Calculations on the aqueous [Hf(NCS)(OH)₃(H₂O)₂] complex (distorted octahedral, singlet, ligand bound by 1 N; ligand, in any protonation state: thiocyanate) with B3LYP-D4/C-PCM with no outer waters yield a bond length from Hf to the ligand's N of 2.219 Å, a shortest bond length from Hf to hydroxide of 1.994 Å, a longest bond length from Hf to hydroxide of 2.011 Å and a bond length from Hf to water of 2.331 Å.